First-principles data

SrIn3Sn [Cmcm] by DFT (r2SCAN) => calculated SOC-corrected band gap 0.00 eV
Ac1 Pd1 Sb1 [P63/mmc] by hybrid DFT (HSE06) => calculated SOC-corrected band gap 0.00 eV
Au4 Y2 Zn1 [C2/m] by DFT (r2SCAN) => calculated SOC-corrected band gap 0.00 eV
Ba2 Ir1 Pt3 Sn4 [P-4m2] by DFT (r2SCAN) => calculated SOC-corrected band gap 0.00 eV
Ag1 Sn1 Zr1 [Pnma] by DFT (r2SCAN) => calculated SOC-corrected band gap 0.00 eV
BiSbAs [C2/m] by hybrid DFT (HSE06) => calculated SOC-corrected band gap 0.00 eV
Ba2 In1 Pt1 Sr6 [Fm-3m] by DFT (r2SCAN) => calculated SOC-corrected band gap 0.00 eV
Ga20 Mo4 Te1 [I4/m] by DFT (r2SCAN) => calculated SOC-corrected band gap 0.00 eV